Calculated properties

An F atom (bonded to Si of the surface; one of 2 alike) of reacted ClF3 (split into CH3Cl (with CH3 from the slab, with no bond to the surface), CH3F (with CH3 from the slab, with no bond to the surface) and 2 × F (on Si)) on α-cristobalite SiO2(101) surface with 2.4 OSi(CH3)3 and 2.4 OH groups per nm² (coverage 0.61 per nm²) was studied in PBEsol ΔSCF on r2SCAN+rVV10 geometries (remark: its lab check passed, but had no case like this; one of several forms of this termination; other products may be lower), where its F 1s binding energy (referenced to the vacuum level of the adsorbate-free surface, calibrated to one measured line) equals 690.90 eV. A surface F atom (bonded to Hf; 0.5 Å below the adsorbate-free surface's top heavy atom) beside intact adsorbed EtOH on monoclinic HfO2(-111) fluorinated to 18.3 F atoms/nm² (coverage 0.76 per nm²) was studied in r2SCAN ΔSCF on r2SCAN+rVV10 geometries (remark: its lab check passed, but had no case like this; the surface is metastable, as it has a lower form; a bond of the surface opens), where its F 1s binding energy (referenced to the vacuum level of the adsorbate-free surface, calibrated to one measured line) equals 691.15 eV.